Simulation summary

bare bixbyite Y2O3(111)
functional: r2SCAN ΔSCF on r2SCAN+rVV10 geometries
remark: its lab check passed, but had no case like this
E_B(O 1s) (interior site ~4 Å deep, E_vac = 0, calibrated to one experimental line): 533.81 eV

CN(ads) on Al3Sc(111) with Al/Sc termination
functional: r2SCAN+rVV10//rev-vdW-DF2
remark: the same calculation in rev-vdW-DF2 missed its lab check; the surface itself rearranges
energy of formation from CH4(g), NH3(g) and H2(g): 2.09 eV

aqueous cleavage of the Si-O bond of Si(CH3)(OH)2-OSiH3 (a cluster model of a low-k organosilicate) by HF with acetic acid, 3 extra explicit H2O, [preassociated etchant] = 1 M, associative mechanism
functional: ωB97M-V/SMD//B3LYP-D4
remark: this method missed its lab check
relative electronic energy of the product complex (separated reactants set to zero): -57.4 kJ/mol

Al3Ni2 (P-3m1, No. 164), V_Al–O complex, most stable of the nonequivalent Al vacancy sites, O neighboring 3 Al, one Ni displaced from its regular site to a lattice site of Al
functional: r²SCAN
O vibrational energy ħω (lowest of three modes, frozen host lattice): 30 meV
O vibrational energy ħω (middle of three modes, frozen host lattice): 56 meV
highest vibrational mode energy ħω of O (host atoms fixed): 69 meV